Simulation summary

Q: What does r2SCAN+rVV10 give for the reaction Sn-O + HCl → Sn-Cl + H-O of one molecule with one Sn-O bond in glassy SnO$_{2}$ (product state for one 1.92 Å Sn–O bond chosen for a low-energy transition state, attacked Sn bonded to 6 O, leaving O bonded to 2 Sn with a bond angle of 140°) (remark: a learned potential made the glass; other bonds change too; the molecule falls apart with no barrier; the attacked bond doesn't fully break)?
A: The Bader charge of the attacked Sn is 2.51 e, the Bader charge of the leaving O is -1.30 e, the Bader charge of the molecule's Cl is -0.56 e and the Bader charge of the transferred H is 0.66 e.